- amorphous In-Ga-Zn oxide (In:Ga:Zn = 2:1:3), O atom (bonded to 1 In, 1 Ga and 2 Zn; 3.99 Å from the defect) at interstitial H (charge +1; as a hydroxyl; nearest metals In at 2.4 Å, Zn at 2.4 Å, Zn at 2.5 Å, Zn at 2.6 Å and Zn at 2.7 Å): DFT-r2SCAN (remark: such values missed their lab check; a learned potential made the glass) nuclear quadrupole coupling constant C_Q of ¹⁷O 2.36 MHz, EFG asymmetry parameter η 0.70
- amorphous InGaZnO_x (In/Ga/Zn molar ratio 2/3/1), O atom (bonded to 2 In and 1 Ga at 1.86 to 2.22 Å), defect-free, quenched sample 4: r²SCAN with semicore states (remark: such values missed their lab check; a learned potential made the glass) nuclear quadrupole coupling constant C_Q of ¹⁷O 3.37 MHz
- amorphous InGaZnO_x (In/Ga/Zn molar ratio 3/1/1), O atom (bonded to 1 In, 1 Ga and 2 Zn; 3.34 Å from the defect) at an O vacancy (charge +2; the missing O was bonded to 2 In and 2 Zn; nearest metals In at 2.0 Å, In at 2.2 Å, Zn at 2.6 Å, Zn at 2.9 Å and Zn at 3.1 Å): HSE06 on r²SCAN geometries (remark: such values missed their lab check; a learned potential made the glass; includes a lasting rearrangement of the glass) nuclear quadrupole coupling constant C_Q of ¹⁷O -2.05 MHz
- amorphous Ga-Zn mixed oxide with a molar Ga-to-Zn ratio of 1:1, O atom (bonded to 2 Ga and 1 Zn; 2.67 Å from the defect) (the higher in coupling of 2 such) at an O vacancy (charge 0; the missing O was bonded to 3 Ga; nearest metals Ga at 1.6 Å, Ga at 1.7 Å, Ga at 2.4 Å, Zn at 3.0 Å and Zn at 3.4 Å): LAK on r²SCAN geometries (remark: such values missed their lab check; a learned potential made the glass) nuclear quadrupole coupling constant C_Q of ¹⁷O 6.42 MHz
- amorphous Ga-Zn oxide (Ga:Zn = 1:5), O atom (bonded to 1 Ga and 2 Zn; 2.61 Å from the defect) at an O vacancy holding one H (charge -1; as H on metal; the missing O was bonded to 1 Ga and 3 Zn; nearest metals Ga at 1.7 Å, Zn at 1.8 Å, Zn at 2.3 Å, Zn at 2.6 Å and Zn at 3.1 Å): DFT-r2SCAN (remark: such values missed their lab check; a learned potential made the glass; it may ionize in a larger cell; metals trap two of the electrons, and in HSE06 such forms are almost never as stable as charge +1; the sign means little, as η is near 1) nuclear quadrupole coupling constant C_Q of ¹⁷O 4.62 MHz, EFG asymmetry parameter η 0.90
- amorphous In-Zn oxide (In:Zn = 5:1), O atom (bonded to 3 In and 1 Zn; 2.11 Å from the defect) at interstitial H (charge +1; as a hydroxyl; nearest metals Zn at 2.3 Å, Zn at 2.3 Å, In at 2.5 Å, In at 2.6 Å and In at 2.7 Å): DFT-r2SCAN (remark: such values missed their lab check; a learned potential made the glass) nuclear quadrupole coupling constant C_Q of ¹⁷O 1.95 MHz, EFG asymmetry parameter η 0.78
- amorphous In-Zn mixed oxide with a molar In-to-Zn ratio of 2:1, O atom (bonded to 1 In and 3 Zn; 3.06 Å from the defect) at interstitial H (charge -1; as H on metal; nearest metals Zn at 1.6 Å, Zn at 1.8 Å, Zn at 2.9 Å, In at 2.9 Å and In at 3.1 Å): LAK on r²SCAN geometries (remark: such values missed their lab check; a learned potential made the glass; usually not the lowest form at this charge; the sign means little, as η is near 1) nuclear quadrupole coupling constant C_Q of ¹⁷O -2.39 MHz
- amorphous Ga-Zn mixed oxide with a molar Ga-to-Zn ratio of 5:1, O atom (of a hydroxyl; neighbours Ga at 1.89 Å (which has 4 O), Ga at 2.10 Å (6 O); H at 0.967 Å; 0.97 Å from the defect) at interstitial H (charge -1; as a hydroxyl; nearest metals Ga at 2.4 Å, Ga at 2.5 Å, Ga at 2.8 Å, Ga at 3.0 Å and Ga at 3.2 Å): DFT-r2SCAN (remark: such values missed their lab check; a learned potential made the glass; metals trap two of the electrons; includes a lasting rearrangement of the glass; the sign means little, as η is near 1) nuclear quadrupole coupling constant C_Q of ¹⁷O 7.27 MHz, EFG asymmetry parameter η 0.82
- amorphous In-Ga-Zn oxide (In:Ga:Zn = 3:2:1), O atom (bonded to 2 In, 1 Ga and 1 Zn; 3.55 Å from the defect) at interstitial H (charge -1; as H on metal; nearest metals Ga at 1.7 Å, In at 2.1 Å, In at 2.1 Å, In at 2.9 Å and Ga at 3.2 Å): DFT-r2SCAN (remark: such values missed their lab check; a learned potential made the glass; usually not the lowest form at this charge) nuclear quadrupole coupling constant C_Q of ¹⁷O 2.76 MHz, EFG asymmetry parameter η 0.72
- amorphous InGaZnO_x (In/Ga/Zn molar ratio 1/3/6), O atom (bonded to 4 Zn; to 3 Zn without the defect; 2.59 Å from the defect) at interstitial H (charge -1; as H on metal; nearest metals Zn at 1.7 Å, Zn at 1.9 Å, Zn at 2.0 Å, Zn at 3.1 Å and Zn at 3.4 Å): DFT-r2SCAN (remark: such values missed their lab check; a learned potential made the glass; usually not the lowest form at this charge; includes a lasting rearrangement of the glass; the sign means little, as η is near 1) nuclear quadrupole coupling constant C_Q of ¹⁷O -2.99 MHz, EFG asymmetry parameter η 0.93
- amorphous In-Ga-Zn oxide (In:Ga:Zn = 1:4:1), O atom (bonded to 1 In, 1 Ga and 2 Zn at 1.88 to 2.42 Å), defect-free, quenched sample 3: r²SCAN with semicore states (remark: such values missed their lab check; a learned potential made the glass) nuclear quadrupole coupling constant C_Q of ¹⁷O 4.61 MHz
- amorphous In-Ga mixed oxide with a molar In-to-Ga ratio of 1:5, O atom (bonded to 2 In and 1 Ga; 2.69 Å from the defect) at an O vacancy (charge +2; the missing O was bonded to 1 In and 2 Ga; nearest metals Ga at 2.1 Å, In at 2.3 Å, Ga at 3.1 Å, Ga at 3.5 Å and In at 3.6 Å): DFT-r2SCAN (remark: such values missed their lab check; a learned potential made the glass) nuclear quadrupole coupling constant C_Q of ¹⁷O -5.59 MHz, EFG asymmetry parameter η 0.52